Simulation summary

Sn5Se7 (C2/m, #12), (001) face by the study of adsorption in HSE06 (starting from r²SCAN's structures) (remark: on one of two sides that nearly tie) -> HSE06 adsorption energy of CO -0.12 eV
Mg2GeO4 (magnesium orthogermanate) (Pnma, #62) by HSE -> ΔHf -2.4 eV per atom
Mo9NiSi6 (I-42m, #121) by r²SCAN -> ΔHf -0.4 eV per atom
Th5Co2 (C2/c, #15) by r²SCAN -> magnetic moment per atom 0.0 μ_B/atom
Cu2ZnSnTe2Se2 (C2) by the study of doping limits (r²SCAN+rVV10, against HSE06's band edges) -> p-type pinning level E_pin − E_VBM -0.18 eV, n-type Fermi-level pinning position below the conduction band edge 0.35 eV
Ag2GaAlO4 (P-3m1), (10-10) surface by the study of adsorption in HSE06+D4 (starting from r²SCAN's structures) -> energy of adsorption of CO from the D4-corrected HSE06 hybrid functional -0.49 eV
KInBr3 (P-3, #147) by r²SCAN+rVV10 -> volume per atom 33 A^3/atom
Ti3Tc2Ag (P4/mmm, #123) by r²SCAN+rVV10 -> incompressibility 170 GPa